Computed values

1. MoAu5P4 (space group #123): r2SCAN+rVV10 magnetic moment per atom 0.0 μB per atom
2. RbCl4F5 (space group #87): r2SCAN magnetic moment per atom 0.0 μB per atom
3. MoMn3Ga2C2 (space group #156): r2SCAN (remark: the magnetic order is undecided) magnetic moment per atom 0.0 μB per atom
4. AlB (space group #164): r2SCAN magnetic moment per atom 0.0 μB per atom
5. Mn2(CN2)N (space group #115): r2SCAN+rVV10 magnetic moment per atom 0.0 μB per atom
6. Ti5Fe6Ga (space group #65): r2SCAN magnetic moment per atom 0.0 μB per atom
7. Mn3Co4Pd (space group #38): r2SCAN magnetic moment per atom 2.3 μB per atom
8. Co3Ni4Pt (space group #123): r2SCAN magnetic moment per atom 1.2 μB per atom
9. Mn2HfSnO6 (space group #146): r2SCAN+U+rVV10 magnetic moment per atom 0.0 μB per atom
10. CuNi2CrO6 (space group I41/amd): r2SCAN+U magnetic moment per atom 0.0 μB per atom
11. ZrTiWO7 (space group #14): r2SCAN+rVV10 magnetic moment per atom 0.0 μB per atom
12. Mn2FeO3 (space group #72): r2SCAN magnetic moment per atom 0.0 μB per atom
13. MgRu3Sb3 (space group Pm): r2SCAN+rVV10 magnetic moment per atom 0.0 μB per atom
14. CaOs2O6 (space group #62): r2SCAN magnetic moment per atom 0.0 μB per atom
15. Cr3Ru4Zn (space group #229): r2SCAN magnetic moment per atom 0.2 μB per atom
16. TcFeCo2 (space group #63): PBEsol magnetic moment per atom 0.0 μB per atom
17. V2O5 (space group #43): r2SCAN+rVV10 magnetic moment per atom 0.0 μB per atom
18. MgGa2O2 (space group #141): r2SCAN magnetic moment per atom 0.0 μB per atom
19. Li2ZnF4 (space group Fd-3m): r2SCAN+U magnetic moment per atom 0.0 μB per atom
20. LaAg5In2 (space group P4/mmm): r2SCAN magnetic moment per atom 0.0 μB per atom
21. (C2H5ON)(As4O6) (space group #5): HSE06+D3 magnetic moment per atom 0.0 μB per atom
22. ScCoNi3As4 (space group #6): r2SCAN+rVV10 magnetic moment per atom 0.0 μB per atom
23. MgPtSn2 (space group #139): r2SCAN magnetic moment per atom 0.0 μB per atom
24. C15 ZrCo2 (space group #227): r2SCAN magnetic moment per atom 0.7 μB per atom
25. ScIrS3 (space group #148): r2SCAN+rVV10 magnetic moment per atom 0.0 μB per atom
26. MoNSeO7 (space group #2): r2SCAN+rVV10 magnetic moment per atom 0.0 μB per atom
27. LiCuS (space group F-43m): r2SCAN+rVV10 magnetic moment per atom 0.0 μB per atom
28. CoPd3Se (space group #4): r2SCAN magnetic moment per atom 0.0 μB per atom
29. YZn2MoO6 (space group #7): r2SCAN magnetic moment per atom 0.0 μB per atom
30. In4Bi3Sb (space group #99): r2SCAN+rVV10 magnetic moment per atom 0.0 μB per atom
31. CuBe3O4 (space group #121): r2SCAN+U magnetic moment per atom 0.0 μB per atom
32. Ge3SiTe5 (space group Cm): r2SCAN+rVV10 magnetic moment per atom 0.0 μB per atom